When the intermediate in the aqueous cleavage of the Mo-N bond of MoO2(OH)-NHMoO2OH (a cluster model of the oxidised surface of a nitride of Mo) by HF (3 further explicit waters, etchant at 1 mol/L, a path on which the metal first binds the new group; at this point: with the bond whole and a new group other than water on the metal) is calculated with ωB97M-V/SMD//B3LYP-D4, the Mo-N Wiberg bond order (bond to the leaving group) is 0.46, the q_IAO(central Mo) is 1.90 e, the net atomic charge of the leaving N from IAO population analysis is -0.93 e and the Wiberg bond order of the new Mo–F bond is 0.61.
We ran r2SCAN+rVV10 on an unsupported (001) nanosheet comprising 6 cationic layers of antipolar Pbca-ZrO2 (indexed on a 10.1 × 5.3 × 5.1 Å cell, bare, doped with 2 N for O and 1 O vacancy per 53 Å² cell, dopants in the outermost cation layer) (remark: this method missed its lab check; includes a lasting rearrangement of the host; the doped film is only metastable with the dopants in the middle; includes a rearrangement of a face with the dopants in the middle) and found that its segregation energy relative to dopants at the film center (negative when segregation is favored) is -0.532 eV per N.
When the etch step (*Ge)(*GeF)2GeF + HCl(g) → (*Ge)(*GeF)GeClF + *GeHF (HCl breaking the Ge-Ge chain bond) on Ge(110) surface with each topmost Ge atom bonded to one F atom (1.36 nm² cell) is calculated with r2SCAN+rVV10, the Ge-Cl distance at the transition state (a bond that the reaction forms) is 2.36 Å, the Ge-H distance at the transition state (a bond that the reaction forms) is 1.94 Å, the chlorine–hydrogen separation in the transition state for the bond that breaks is 1.46 Å, the scissile Ge–Ge bond length in the transition-state geometry is 2.95 Å and the TS imaginary frequency (lower bound) is 550 cm^-1.
We ran r2SCAN+rVV10//rev-vdW-DF2 on H2* → 2 H* on F-precovered Rh(111) (11.9 F/nm²) (1.01 nm² cell) (remark: not checked against measurements; the slab's lower magnetic state isn't used) and found that its reaction energy with each species adsorbed separately is 0.56 eV.
We ran binary-encounter-Bethe (BEB) theory on G0W0 levels//ωB97X-D3(BJ) on gaseous SiH2(iBu) (name: dihydrido(isobutyl)silicon) (remark: not checked against measurements) and found that its ionization rate constant Kiz for Maxwellian electrons at Te = 2 eV is 5.1e-16 m³/s, its ionization rate constant Kiz for Maxwellian electrons at Te = 3 eV is 3.7e-15 m³/s, its ionization rate constant Kiz for Maxwellian electrons at Te = 5 eV is 2.3e-14 m³/s and its ionization rate constant Kiz for Maxwellian electrons at Te = 10 eV is 1.2e-13 m³/s.
We ran PBEsol on HSE06 geometries on Na on the Al site in alpha-aluminium oxide (R-3c) (charge -1, spin 1/2, about C1 symmetry, nucleus: Al with 6 O at 1.81 to 2.04 Å, 1.88 Å from the atom with the most spin) and found that its ²⁷Al nuclear quadrupole coupling constant (NQCC) is -5.42 MHz and its ∫(ρ↑ − ρ↓) dV over the atom's Voronoi cell is -0.003 electrons.
We ran r2SCAN+rVV10 on the ligand transfer F* + SiCl2(CH3)2 → Cl* + SiFCl(CH3)2, which hands Cl to a top Ga atom (originally bonded to 3 F and 2 O) on surface-fluorinated β-Ga2O3(010), 11.6 F nm⁻² (1.37 nm² cell) (remark: not checked against measurements; the surface is metastable, as it has a lower form) and found that its ΔE_ads before reaction (negative if bound) is -0.97 eV and its ΔE_rxn (separated reactants → adsorbed products, before desorption) is -1.21 eV.
When an interfacial N dangling bond backed by two Si and one Ga, with H added, in Si3N4 on the polar faces of GaN (1.4 Å into the amorphous Si3N4 from interface 1, the Ga face, (0001), of GaN against Si3N4) is calculated with HSE06 (remark: one site in one model), the total spin magnetic moment (q = 0) is 0.00 μB.
When OH-terminated MgO(111) (initial bridging hydroxyl density 13.1 nm⁻²) with 3.3 OH/nm² exchanged for Br (0.92 nm² cell) is calculated with r2SCAN+rVV10 (remark: from a provisional projection), the mean ICOHP of the intact Mg–O back bonds before modification, for surface Mg bonded to 1 Br of the added atoms is -1.42 eV and the bond-averaged ICOHP for intact back bonds from surface Mg with 1 added Br to neighboring O, after modification is -1.43 eV.
When the band of the symmetric Si-O stretch of O bonded to two Si (mixed with the symmetric Si-C stretch of CH3 bonded to Si; one mode per cell) at the reacting site after the step O-H* + SiMe3(NMe2) → O-SiMe3* + HNMe2 on Si(100)-(2×1), with one OH and one H on each dimer, and every OH on the same side of the row (1.2 nm² cell) is calculated with PBEsol (remark: not checked against measurements; the product may have lower forms), the infrared band strength per cell for out-of-plane polarisation is 0.3 km/mol.
When Cu on the Si site in zinc-blende silicon carbide (charge -1, 2 unpaired electrons) is calculated with r2SCAN + T-matrix (remark: not checked against measurements; the defect's scattering is probably a little low; a charged defect's resonance can depend on the cell's size; leaves out scattering by the defect's spin or reorientation; rough, as its electronic state depends on the k-points; sensitive to a small gap between the defect's levels), the lowest-lying phonon scattering resonance frequency, phase-shift derived, sharp or broad is 3.4 THz.
We ran DD-RSH-CAM on Co on the Al site in ordered In0.25Al0.75P (P-43m) (an ordered alloy) (remark: this method missed its lab check) and found that its lowest value of q among the stable charge states is -1 e.
We ran r2SCAN on decohesion between adjacent (10-10) planes in SiO2 (silicon dioxide) (P3121) (α-quartz structure, cut between atomic planes 0.61 Å apart, with Si outermost on one side and O on the other) (remark: on a k-mesh that may miss the band edges) and found that its theoretical bandgap at a rigid opening displacement of 1.05 Å is 0.83 eV, its theoretical bandgap at a rigid opening displacement of 1.4 Å is 0.84 eV, its theoretical bandgap at a rigid opening displacement of 1.9 Å is 0.00 eV, its theoretical bandgap at a rigid opening displacement of 2.6 Å is 0.28 eV and its theoretical bandgap at a rigid opening displacement of 3.6 Å is 0.03 eV.
When a ferroelectric Pca2_1 ZrO2(001) film sandwiched between Ti-terminated TiN(111) electrodes under short-circuit conditions (8 cation planes thick, rock-salt TiN strained to fit the film, abrupt single-domain model, polarization counted from cubic fluorite, with 1/2 O removed and 1/2 F added for each outermost cation at its top interface, at the top electrode) is calculated with LDA on r2SCAN+rVV10 geometries (remark: the same calculation in r2SCAN+rVV10 missed its lab check; a band edge is near the Fermi level in r2SCAN+rVV10, so carriers may spill into the film; electrons in the film probably pin an interface's barrier; includes any change in the interface's bonding), the ΔφBn on switching P from pointing toward the electrode to pointing away from it is 0.03 eV.
We ran LAK on r2SCAN geometries on a Zn atom (neighbours O at 1.85, 1.93 and 2.02 Å; H at 1.86 Å; nearest metal Zn at 2.84 Å; 1.86 Å from the defect) at an O vacancy holding one H (charge +1; as H on metal; the missing O was bonded to 1 In and 3 Zn; nearest metals In at 1.8 Å, Zn at 2.1 Å, Zn at 2.3 Å, Zn at 3.1 Å and Zn at 3.3 Å) in amorphous In-Zn-O with In:Zn = 1:1 (remark: such values missed their lab check; a learned potential made the glass; includes a lasting rearrangement of the glass) and found that its ⁶⁷Zn C_Q is -31.2 MHz and its asymmetry parameter of the nuclear quadrupole interaction is 0.66.
We ran HSE06 ΔSCF on r2SCAN+rVV10 geometries on an F atom (bonded to W; one of 6 alike) of intact adsorbed WF6 on clean GaAs(110) (coverage 0.74 per nm²) (remark: its lab check passed, but had no case like this; less sure, as electrons probably drifted into a level that the hole pulls down) and found that its EB(F 1s) (adsorbate-free surface E_vac = 0, calibrated to one experimental line) is 690.07 eV.
We ran PBEsol + harmonic transition-state theory on rescaled r2SCAN geometries and vibrations on interstitial Cl diffusion in MoN (molybdenum mononitride) (Pnma) (at rest Cl takes a site of N and pushes that atom out, in the fastest direction, along [010], under 1 bar of Cl2, as if the solution stayed dilute and no compound formed) (remark: not checked against measurements; the defect's cell may have distorted, which slightly raises its energy; the small cell strains the interstitial, raising its energy; the small cell strains the saddle, raising its energy; an unconverged hop may be higher; a lower path may have been missed) and found that its log₁₀ of the permeability Φ (atoms m⁻¹ s⁻¹) at 100 °C is -132.5, its log₁₀ of the permeability Φ (atoms m⁻¹ s⁻¹) at 400 °C is -65.8 and its log₁₀ of the permeability Φ (atoms m⁻¹ s⁻¹) at 800 °C is -34.8.
We ran rev-vdW-DF2 on Si substituting for S in free-standing monolayer 1T-PtS2 (remark: the same atoms are lower as another defect; not checked against measurements) and found that its formation energy when neutral (from diamond-structure Si and α-S) is 1.27 eV.
When As on the Se site in ordered Mg0.25Zn0.75Se (P-43m) (an ordered alloy) is calculated with HSE06 (remark: the host's gap may be too narrow; not checked against measurements), the transition level ε(+1/0) measured from the VBM is 0.41 eV, the transition level ε(+1/0) measured down from the CBM is 2.23 eV, the transition level ε(0/−1) measured from the VBM is 0.95 eV and the transition level ε(0/−1) measured down from the CBM is 1.69 eV.
When Sb migration by the vacancy mechanism in NiSi (Pnma) (on Si's site, paired with a vacancy of Si, axes b < a < c) is calculated with r2SCAN (remark: not checked against measurements), the binding energy of the solute–vacancy pair (positive values mean binding) is 0.53 eV.
We ran r2SCAN on an O atom (bonded to 1 In and 2 Ga; 2.73 Å from the defect) at an O vacancy with one H 4.4 Å away (charge +1; as H on metal; the missing O was bonded to 1 In and 2 Ga; the metals nearest to the vacant site are Ga at 2.1 Å, Ga at 2.5 Å, In at 2.7 Å, In at 3.1 Å and Ga at 3.2 Å) in amorphous In-Ga oxide (In:Ga = 2:1) (remark: not checked against measurements; a learned potential made the glass; without the cell's charged background, about 0.2 eV higher per unit of positive charge; with the core hole its sign may differ) and found that its O 1s binding energy shift in the initial-state approximation, relative to the O mean in the pristine film is 0.32 eV and its initial-state chemical shift of the O 1s XPS binding energy from the same atom's defect-free value is 0.25 eV.
When Lu on Hf's site next to Ta on Hf's site in monoclinic HfO2 (P21/c) (charge 0, atom: O with 1 Ta at 1.91 Å, 1 Hf at 2.17 Å and 1 Lu at 2.20 Å, 1.9 Å from the defect) is calculated with PBEsol ΔSCF on r2SCAN geometries (remark: such values missed their lab check), the O 1s binding energy shift with respect to the corresponding site in the pristine bulk is 0.13 eV and the O 1s BE shift referenced to the mean over O sites in the pristine host is -0.11 eV.
We ran HSE06 on Mn migration by the interstitial mechanism in cubic BAs (F-43m) (path: the lowest for long-range travel, charge +1) (remark: not checked against measurements) and found that its migration barrier Em is 1.56 eV, its ΔVm (> 0 if the migration barrier rises under compression) is 5.2 Å^3, its biaxial strain sensitivity of the activation energy for migration, (001) plane, tension positive, signed minimum over orientations is -81 meV/%, its dE_m/dε for in-plane biaxial strain, (001) plane (ε > 0 in tension, max. over orientations) is -66 meV/%, its lower limit over orientations of the slope of hopping barrier versus tensile strain, uniaxial loading along [110] is -126 meV/% and its maximum strain derivative of the migration barrier over orientations, uniaxial stress along [110] (tensile strain positive) is 46 meV/%.
When an O atom (bonded to 1 In, 2 Ga and 1 Zn; 3.39 Å from the defect) at an O vacancy with one H 2.6 Å away (charge -1; as H on metal; the missing O was bonded to 3 In and 1 Zn; the metals nearest to the vacant site are Ga at 1.7 Å, In at 1.7 Å, In at 2.5 Å, In at 2.9 Å and Zn at 3.2 Å) in a-InGaZnO (In:Ga:Zn = 4:1:1) is calculated with r2SCAN (remark: not checked against measurements; a learned potential made the glass; metals trap two of the electrons, and in HSE06 such forms are almost never as stable as charge +1; without the cell's charged background, about 0.2 eV higher per unit of positive charge; with the core hole its sign may differ), the O 1s binding energy shift in the initial-state approximation, relative to the O mean in the pristine film is 0.09 eV and the initial-state chemical shift of the O 1s XPS binding energy from the same atom's defect-free value is -0.15 eV.